Calculated properties

At the a mean-field microkinetic model on r2SCAN+rVV10//rev-vdW-DF2 (worse than guessing on published processes) level, thermal atomic layer deposition of NbSi₂ from NbF₅, followed by SiH₄ and then H₂, on the Si-terminated NbSi₂(101̄2) surface (doses: 10 Pa for 2 s then 100 Pa for 10 s then 100 Pa for 10 s, with 5 s purges) (remark: this model missed its lab check; saturation is unsure, as dense layers rebuild the surface; self-limited growth; the amount may depend on the film's assumed reach) shows a net growth per cycle (GPC) of Nb at 200 °C of 13 atoms/nm², a net growth per cycle (GPC) of Si at 200 °C of 25 atoms/nm², a net growth per cycle (GPC) of Nb at 300 °C of 13 atoms/nm², a net growth per cycle (GPC) of Si at 300 °C of 27 atoms/nm², a net growth per cycle (GPC) of Nb at 400 °C of 14 atoms/nm² and a net growth per cycle (GPC) of Si at 400 °C of 27 atoms/nm².